Calculated properties

In<sub>3</sub>AlN<sub>4</sub> in C2/m, #12
functional: PBE
average nearest-neighbor distance at the 6-coordinate In site: 2.330 Å